DFT results

formula & symmetry & case & theory & remark & result \\
\hline
solid Ga(C9H16NO2)3 (C9H16NO2 has SMILES CCOCCN=C(C)C=C(C)[O-]) & - & molecular crystal, space group P21/c, 4 formula units per primitive cell & PBE0-D4//rev-vdW-DF2 & the same calculation in rev-vdW-DF2 missed its lab check on differences between like compounds & ΔE$_{sub}$ (static, no vibrations) 143.9 kJ/mol; enthalpy of sublimation at 298 K, estimated as the static sublimation energy minus 2RT 139.0 kJ/mol; van der Waals (D4) contribution to the static-lattice sublimation energy 163.6 kJ/mol \\
cluster of 4 Bi atoms on Ag(111) & - & unreacted with the surface & PBEsol & the same calculation in r2SCAN+rVV10 missed its lab check & E$_{upright}$/heaped − E$_{flat}$ 1.39 eV \\
cubic InP & F-43m, cubic & knocked-on phosphorus atom, bonded to 4 In, 144-atom cell at 0 K, kicked about 3° off [100], 52° from pointing at a bonded neighbour, on a line that passes 1.9 Å from the In atom 4.5 Å ahead, one trajectory after a recoil of 10.9 eV & HSE06 on r²SCAN geometries & not checked against measurements & max. PE over trajectory frames (perfect lattice taken as zero) 9.28 eV \\
transition state of the gas-phase protolysis NbCp(CO)4 + HI → NbI(CO)4 + CpH & - & singlet path & ωB97X-D3(BJ) & - & imag. freq. (abs. value) 221 cm^-1; niobium–hydrogen interatomic distance for the additional bond joining the reactants 2.22 Å; bond order (Mayer) of the additional Nb···H bonding interaction between the reactants 0.13; sum of Hirshfeld atomic charges Σq over the fragment from reactant 1 0.49 e \\